Pt5In, slab cut parallel to the (010) plane, ≈12 Å thick, Pt → Ni substitution at the outermost Pt sites; BLYP; N(E) within ~0.2 eV of E_F 1.171 states/eV per atom; spin polarization near the Fermi level -45.31 %; maximum atom-resolved spin moment 0.553 μ_B
Sc2Ta3C4 in C2/m; r²SCAN; N(E) within ~0.2 eV of E_F 0.292 states/eV per atom
ordered Hf0.4Zr0.6C(100) surface in C2/m, 19.0 Å thick; HSE06; N(E) within ~0.2 eV of E_F 0.226 states/eV per atom
RhCo2Pt, slab cut parallel to the (100) plane, ≈7 Å thick, Co → Ni substitution at the outermost Co sites; HISS; N(E) within ~0.2 eV of E_F 0.268 states/eV per atom; spin polarization near the Fermi level 11.70 %; maximum atom-resolved spin moment 2.408 μ_B
Sc5GeS4(001) surface in I4/m, 10.4 Å thick; HSE06; N(E) within ~0.2 eV of E_F 0.302 states/eV per atom
Hf5NbFe4(110) surface in P4/mmm, 4.4 Å thick; PBEsol (remark: doubtful); N(E) within ~0.2 eV of E_F 1.190 states/eV per atom
Zr2Se(11-20) surface in P6_3/mmc, 6.9 Å thick; PBEsol; N(E) within ~0.2 eV of E_F 0.890 states/eV per atom
NiAuIn2(10-10) surface in P-3m1, 7.2 Å thick; r²SCAN (remark: doubtful); N(E) within ~0.2 eV of E_F 0.464 states/eV per atom
Ca2PdCuAl4(010) surface in Amm2, 8.3 Å thick; HSE06; N(E) within ~0.2 eV of E_F 0.448 states/eV per atom
HfTa4Nb5 in P4/mmm, (101) surface, 12.9 Å film; rev-vdW-DF2; N(E) within ~0.2 eV of E_F 1.218 states/eV per atom
CoPd2 in C2/m, (100) surface, 9.7 Å film; r²SCAN; N(E) within ~0.2 eV of E_F 0.796 states/eV per atom; spin polarization near the Fermi level -67.46 %; maximum atom-resolved spin moment 2.272 μ_B
Fe5AlSi4 in P4/mmm; LDA; N(E) within ~0.2 eV of E_F 0.363 states/eV per atom
Y3Rh2In(110) surface in P4/mmm, 9.5 Å thick; r²SCAN (remark: doubtful); N(E) within ~0.2 eV of E_F 0.705 states/eV per atom
BaMgAuZn in R3m, (11-20) surface, 9.4 Å film; rev-vdW-DF2; N(E) within ~0.2 eV of E_F 0.652 states/eV per atom
CuNb2Se6 in C2/m, 2D sheet, 1L; r2SCAN+D3(BJ)-ATM; N(E) within ~0.2 eV of E_F 0.387 states/eV per atom
Ti3C2N(010) surface in Immm, 8.5 Å thick; PBEsol; N(E) within ~0.2 eV of E_F 0.220 states/eV per atom
Hf2TiGa2(100) surface in P4/mbm, 6.9 Å thick; r²SCAN; N(E) within ~0.2 eV of E_F 0.586 states/eV per atom; spin polarization near the Fermi level -6.12 %; maximum atom-resolved spin moment 1.190 μ_B
Ta5NbMo6(001) surface in Immm, 20.3 Å thick; LDA; N(E) within ~0.2 eV of E_F 0.739 states/eV per atom
ZnAl3(010) surface in C2/m, 4.2 Å thick; r²SCAN; N(E) within ~0.2 eV of E_F 0.382 states/eV per atom
Ag2V3S6Se in P-62m, (10-10) surface, 14.1 Å film; r²SCAN; N(E) within ~0.2 eV of E_F 0.270 states/eV per atom
Ir in R-3m, (0001) surface, 13.3 Å film; HISS; N(E) within ~0.2 eV of E_F 0.716 states/eV per atom
Ta3W, (110) film, about 9 Å thick, with Mo for the outermost W; PBEsol; N(E) within ~0.2 eV of E_F 0.954 states/eV per atom
Ti2PdN in P63/mmc; r²SCAN; N(E) within ~0.2 eV of E_F 0.755 states/eV per atom
Ti4Pd4Zn(001) surface in I4/mmm, 3.8 Å thick; r²SCAN; N(E) within ~0.2 eV of E_F 1.206 states/eV per atom
TaNb4Se2S2(001) surface in C2/m, 20.8 Å thick; r²SCAN; N(E) within ~0.2 eV of E_F 0.456 states/eV per atom
Hf2InC in R3m, (11-20) surface, 4.9 Å film; PBEsol; N(E) within ~0.2 eV of E_F 0.771 states/eV per atom
Y2Pd6B in R-3m; PBEsol; N(E) within ~0.2 eV of E_F 0.438 states/eV per atom
Ba2Pt2Al in R-3m; PBEsol; N(E) within ~0.2 eV of E_F 0.703 states/eV per atom
Ti3MoAl2(11-20) surface in P-3m1, 8.9 Å thick; LDA; N(E) within ~0.2 eV of E_F 1.040 states/eV per atom
MgLaIrSi2 in I-4m2, (100) surface, 8.2 Å film; HSE06; N(E) within ~0.2 eV of E_F 0.494 states/eV per atom
Hf2ZnN(11-20) surface in R-3m, 4.8 Å thick; HSE06; N(E) within ~0.2 eV of E_F 0.390 states/eV per atom
MnFeB2(010) surface in Amm2, 7.2 Å thick; HSE06; N(E) within ~0.2 eV of E_F 0.274 states/eV per atom; spin polarization near the Fermi level 0.73 %; maximum atom-resolved spin moment 3.647 μ_B